Computed values

At the DD-r²SCANH level, magnesium boron nitride (#123) shows a computed bandgap of 2.0 eV.
At the DFT-r2SCAN level, Cr3B2 (#127) shows a mean atomic volume of 9 Å3/atom.